Computed values

* LiFeSiO$_4$ (I$\bar{4}$): r2SCAN+U maximum atomic magnetic moment μ$_{max}$ 3.85 μB, net magnetization 0.00 T, energetic preference for ferromagnetism over the lowest-lying alternative ordering -0.9 meV per magnetic atom
* Sc$_2$Co$_2$In (P4/mbm): DFT (r2SCAN) maximum atomic magnetic moment μ$_{max}$ 1.45 μB, net magnetization 0.25 T, abs(P(E$_F$)) 41 %, energetic preference for ferromagnetism over the lowest-lying alternative ordering 4 meV per magnetic atom
* Na2FeTeO6 (P-1): DFT (PBE) maximum atomic magnetic moment μ$_{max}$ 2.78 μB, net magnetization 0.00 T, energetic preference for ferromagnetism over the lowest-lying alternative ordering -68 meV per magnetic atom
* CaVO3 (C2/c): r2SCAN+U maximum atomic magnetic moment μ$_{max}$ 0.75 μB, net magnetization 0.00 T, energetic preference for ferromagnetism over the lowest-lying alternative ordering -12 meV per magnetic atom
* CoNbTe$_2$ (Cmce): DFT (r2SCAN) maximum atomic magnetic moment μ$_{max}$ 1.26 μB, net magnetization 0.00 T, abs(P(E$_F$)) 0.0 %, energetic preference for ferromagnetism over the lowest-lying alternative ordering -13 meV per magnetic atom
* NaMnIO6 (R-3): DFT (r2SCAN) maximum atomic magnetic moment μ$_{max}$ 2.46 μB, net magnetization 0.00 T, energetic preference for ferromagnetism over the lowest-lying alternative ordering -4 meV per magnetic atom
* Cr$_3$Ir$_4$O$_{14}$ (P4$_2$/mnm): r2SCAN+U maximum atomic magnetic moment μ$_{max}$ 2.23 μB, net magnetization 0.00 T, abs(P(E$_F$)) 0.0 %, energetic preference for ferromagnetism over the lowest-lying alternative ordering -5 meV per magnetic atom
* Lu2CoCrO6 (P21/c): r2SCAN+U maximum atomic magnetic moment μ$_{max}$ 2.39 μB, net magnetization 0.34 T, energetic preference for ferromagnetism over the lowest-lying alternative ordering 26 meV per magnetic atom
* MnCoGa4 (P42/mmc): DFT (r2SCAN) maximum atomic magnetic moment μ$_{max}$ 3.15 μB, net magnetization 0.21 T, abs(P(E$_F$)) 11 %
* SrCuVS$_3$ (Cmcm): DFT (r2SCAN) (remark: the magnetic order is undecided) maximum atomic magnetic moment μ$_{max}$ 1.88 μB, net magnetization 0.21 T, energetic preference for ferromagnetism over the lowest-lying alternative ordering 2 meV per magnetic atom
* AgTcCl$_6$ (Pc): r2SCAN+rVV10 maximum atomic magnetic moment μ$_{max}$ 1.86 μB, net magnetization 0.00 T, energetic preference for ferromagnetism over the lowest-lying alternative ordering -14 meV per magnetic atom
* FeGeO$_3$ (Cc): r2SCAN+U maximum atomic magnetic moment μ$_{max}$ 3.38 μB, net magnetization 0.00 T, energetic preference for ferromagnetism over the lowest-lying alternative ordering -14 meV per magnetic atom
* Cs$_4$CrSiP$_4$ (P$\bar{1}$): r2SCAN+rVV10 maximum atomic magnetic moment μ$_{max}$ 1.94 μB, net magnetization 0.00 T, energetic preference for ferromagnetism over the lowest-lying alternative ordering -22 meV per magnetic atom
* ErCrTeO$_6$ (P$\bar{3}$1c): r2SCAN+U (remark: 4f moments left out) maximum atomic magnetic moment μ$_{max}$ 2.42 μB, net magnetization 0.00 T, energetic preference for ferromagnetism over the lowest-lying alternative ordering -6 meV per magnetic atom
* Rb$_2$MgVF$_6$ (Pmma): DFT (r2SCAN) maximum atomic magnetic moment μ$_{max}$ 2.14 μB, net magnetization 0.00 T, energetic preference for ferromagnetism over the lowest-lying alternative ordering -254 meV per magnetic atom
* Na2Fe2MoO5 (P21): r2SCAN+U maximum atomic magnetic moment μ$_{max}$ 3.91 μB, net magnetization 0.00 T, energetic preference for ferromagnetism over the lowest-lying alternative ordering -87 meV per magnetic atom